First-principles data

At the DFT (PBEsol) level, CsNaGe2H6 (Pm) shows a relative permittivity εr (electronic contribution, averaged over directions) of 3.718 and a direction-averaged n(0) of 1.928.
At the DFT (PBEsol) level, Zn5S4Te (I-4m2) (remark: doubtful) shows a relative permittivity εr (electronic contribution, averaged over directions) of 6.827 and a direction-averaged n(0) of 2.613.
According to r2SCAN meta-GGA, NaLi2BrI2 (I4/mmm) has a relative permittivity εr (electronic contribution, averaged over directions) of 3.407, a direction-averaged n(0) of 1.846 and an optical birefringence (extraordinary minus ordinary) of -0.022.
At the DFT (PBEsol) level, CsBe4P3 (P4/mmm) (remark: doubtful) shows a relative permittivity εr (electronic contribution, averaged over directions) of 8.534 and a direction-averaged n(0) of 2.921.